| crystal | symmetry | case | functional | remark | isotropic ¹¹⁵In hyperfine coupling a [MHz] | axial ¹¹⁵In hyperfine coupling b (A∥ = a + 2b) [MHz] |
|---|---|---|---|---|---|---|
| bixbyite In2O3 | Ia-3 | substitutional Cd on the In site (Cd_{In}), charge 0, spin 1/2, on the In site with 6 O at a mean 2.19 Å, about C2 symmetry, nucleus: In with 6 O at 2.13 to 2.23 Å, 2.22 Å from the atom with the most spin, mean of 2 alike | r2SCAN on HSE06 geometries | the isotropic part lacks core polarization | -54.2 | 0.53 |